## CCC/Ir(111)
rev-vdW-DF2 results
d(C_ads–Ir_surf), shortest: 2.04 angstrom
adsorbate C–C bond length: 1.39 angstrom